SrPdPt2 in R-3m was studied in r²SCAN, where its mean Bader basin volume V_Bader of Sr equals 16.9 Å³, its mean Bader basin volume V_Bader of Pd equals 17.8 Å³ and its mean Bader basin volume V_Bader of Pt equals 21.1 Å³.

Ca3ZrSi2O9 in P21/c was studied in r²SCAN, where its mh* (17° from a*) equals 3.0 mₑ, its hole effective mass mh* at 17° from [001] equals 7.2 mₑ and its hole effective mass along b equals 8.9 mₑ.

Within r2SCAN+rVV10, Na2BiAsTe4 in P2/m is found to have a Bader partial charge averaged over Na sites of 0.84 e, a Bader partial charge averaged over Bi sites of 0.86 e, a Bader partial charge averaged over As sites of 0.35 e and a Bader partial charge averaged over Te sites of -0.72 e.

Within r2SCAN+rVV10, AlTaS4 in P2/m is found to have a hole density-of-states effective mass of 0.86 mₑ, a VB effective density of states at 300 K of 2e+19 cm⁻³ and a VB1–VB2 splitting of 0.10 eV.

Within r²SCAN, ordered BaCuAs0.5P0.5 in P-6m2 is found to have a mean Bader basin volume V_Bader of Ba of 26.3 Å³, a mean Bader basin volume V_Bader of Cu of 17.9 Å³, a mean Bader basin volume V_Bader of As of 29.1 Å³ and a mean Bader basin volume V_Bader of P of 27.9 Å³.

Ba3SrTe4 in Cmmm was studied in HSE, where its theoretical bandgap energy equals 2.3 eV.

Within r²SCAN, Ba2GdNbO6 in Fm-3m is found to have a formation energy from the elements of -3.3 eV atom⁻¹.

Within r²SCAN, MoPd5Au4 in P4/mmm is found to have a Mo 4d projected DOS at the Fermi level (states/eV per Mo atom) of 1.16, a Pd 4d projected DOS at the Fermi level (states/eV per Pd atom) of 0.50 and an Au 5d projected DOS at the Fermi level (states/eV per Au atom) of 0.13.

Within HSE, BaLa4Mn5O15 in C2/m is found to have a largest absolute integrated magnetization in any Mn atomic sphere of 3.38 μB.

Within r²SCAN, Sc2Pd5Ge in Pbam is found to have a worst-axis ρ0λ of 23.4 ×10⁻¹⁶ Ω m².

Within r2SCAN + SOC, V2Co3Ga3 in Immm is found to have a V orbital moment for magnetization along the a axis of -0.005 μB and an orbital moment μL of V for b-axis magnetisation of -0.001 μB.

V2RuN in P63/mmc was studied in r²SCAN, where its B0 equals 289 GPa.

Within r²SCAN, Hf3ZrZnGa11 in P4mm is found to have an optical absorption per unit volume of a small spherical particle in water between 400 and 700 nm of 8.4 μm²/μm³ and an optical absorption per unit volume of a small spherical particle in water between 700 and 1350 nm of 3.7 μm²/μm³.

BaTi2Nb2O6 in P4/mmm was studied in r2SCAN+U, where its interband imaginary permittivity ε″ at 0.5 eV equals 12, its interband imaginary permittivity ε″ at 0.75 eV equals 16, its interband imaginary permittivity ε″ at 1 eV equals 9.3, its interband imaginary permittivity ε″ at 1.25 eV equals 7.9, its interband imaginary permittivity ε″ at 1.5 eV equals 6.9 and its interband imaginary permittivity ε″ at 2 eV equals 12.

Within r²SCAN, LiSrP in P-6m2 is found to have a me* (∥ ab) of 1.2 mₑ and an electron effective mass along c of 0.68 mₑ.

Within r2SCAN shifted to the HSE06 gap, K4ThO4 in C2/m is found to have a n (λ = 589 nm, E at 29° to a) of 1.75, a refractive index nb at 589 nm of 1.77 and a refractive index at 60° from [001] at a wavelength of 589 nm of 1.81.

NaGaSeS in Cc was studied in r2SCAN+rVV10, where its formation energy from the elements equals -1.1 eV atom⁻¹.

Within r²SCAN, Mg2Zn3Al2 in C2/m is found to have an optical absorption per unit volume of a small spherical particle in water between 400 and 700 nm of 4.6 μm²/μm³ and an optical absorption per unit volume of a small spherical particle in water between 700 and 1350 nm of 1.4 μm²/μm³.

Rb2PbNpS4 in P2/m was studied in r2SCAN+rVV10, where its cell volume per atom equals 29 A^3/atom.

KZn4AsP2 in R-3m was studied in r²SCAN, where its VB1–VB2 splitting equals 0.00 eV.

Within r2SCAN+rVV10, CsTlPdCl4 in Pmmm is found to have a Bader partial charge averaged over Cs sites of 0.87 e, a Bader partial charge averaged over Tl sites of 0.76 e, a Bader partial charge averaged over Pd sites of 0.65 e and a Bader partial charge averaged over Cl sites of -0.57 e.

Within r²SCAN, TiCu2Au in F-43m is found to have a reflectance dip wavelength of 420 nm and a dip reflectivity R_dip of 41 %.

HfPd6Cu2 in C2/m was studied in r²SCAN, where its cell volume per atom equals 15 A^3/atom.

Within r2SCAN+rVV10, ordered Mg0.2Cd0.8Se in I-4 is found to have a C16 of 6.7 GPa.

Zr3Ir2AuAl3 in P-62m was studied in r²SCAN, where its interband imaginary permittivity ε″ at 3 eV equals 15 and its interband imaginary permittivity ε″ at 5 eV equals 8.9.

YBO3 in Cmcm was studied in GW (G0W0 from r2SCAN), where its theoretical bandgap energy equals 8.2 eV.

RbAgS3 in C2/c was studied in r2SCAN+rVV10, where its me* along [101] equals 0.30 mₑ, its me* along b equals 0.54 mₑ and its electron effective mass at 12° from [10−1] equals 1.0 mₑ.

Sr2AuGa7 in P4mm was studied in r²SCAN, where its Au 5d orbital occupancy per atom equals 9.6, its occupied Au 5d band centre relative to EF equals -5.20 eV, its Ga 4s orbital occupancy per atom equals 1.1, its occupied Ga 4s band centre relative to EF equals -6.40 eV, its Ga 4p orbital occupancy per atom equals 2.3 and its occupied Ga 4p band centre relative to EF equals -3.30 eV.

ScMgCo in I4mm was studied in r²SCAN, where its CIELAB lightness L* equals 77, its a* coordinate in CIELAB color space equals 0.00, its colour coordinate b* equals 5 and its chroma in the CIE L*a*b* colour space equals 5.

Within HSE, LiSr2PtO6 in P21/c is found to have a theoretical minimum direct band gap of 0.64 eV.

Within r²SCAN, Ca2PdGe3 in P6/mmm is found to have a reflectance at a wavelength of 450 nm of 47 %, a reflectance at a wavelength of 550 nm of 44 %, a reflectance at a wavelength of 633 nm of 37 % and a reflectance at a wavelength of 650 nm of 36 %.

MgFeSnO4 in Imma was studied in r2SCAN+U, where its principal EFG component Vzz at the Mg site equals 0.39 ×10²¹ V/m², its magnesium electric field gradient (EFG) asymmetry parameter equals 0.49, its absolute value of eQV_zz/h at the magnesium nucleus equals 1.86 MHz, its highest nuclear quadrupole resonance frequency of magnesium equals 0.534 MHz, its principal EFG component Vzz at the Fe site equals 18.4 ×10²¹ V/m² and its iron electric field gradient (EFG) asymmetry parameter equals 0.46.